According to PBE, BaTiO$_{2}$S in Pm (-2.4% axial strain in the [010] direction) has a lattice constant a of 4.977 Å, a b-axis lattice constant of 3.695 Å, a cell parameter along the c axis of 5.033 Å, a D$_{calc}$ of 4.471 g/cm^3, an average nearest-neighbor distance ⟨d$_{NN}$⟩ of 2.107 Å and a minimum distance from O to its nearest neighbors of 1.744 Å.

According to PBE, TiTaAlC in P$\bar{6}$m2 has a formation energy from the elements of -0.67 eV/atom.

According to WC, NbMo in R$\bar{3}$m has a density of states within about 0.4 eV of the Fermi energy of 0.657 states/eV per atom.

According to PW91, SrCaTiSnO$_{6}$ in Pmmm has a formation energy from the elements of -2.71 eV/atom.

At the PBE level, HfNbZrTiO8 in I-4 (+1.2% biaxial strain in the (001) plane) shows a volume of 11.3 A^3/atom.

At the r2SCAN level, CO$_{2}$ in P6$_{2}$22 (at 9 gigapascals) shows a lattice constant a of 4.192 Å, a cell parameter along the c axis of 4.594 Å, a D$_{calc}$ of 3.136 g/cm^3, an average nearest-neighbor distance ⟨d$_{NN}$⟩ of 1.372 Å, a minimum distance from C to its nearest neighbors of 1.372 Å and a longest C bond length in the first coordination shell of 1.372 Å. When CO2 (dry ice, Pa-3) at ambient pressure is measured, the density is 1560 kg/m³.

According to PBEsol, KScHf$_{2}$O$_{6}$ in I$\bar{4}$2m has a directionally averaged hole effective mass (harmonic mean) of 1.181 mₑ.

At the r2SCAN level, vacancy-ordered double perovskite rubidium hexaiodopalladate (+3% uniaxial strain along [111]) shows a strain energy of 1.968 meV atom⁻¹ and a uniaxial tensile stress (negative in compression) of 0.504 GPa.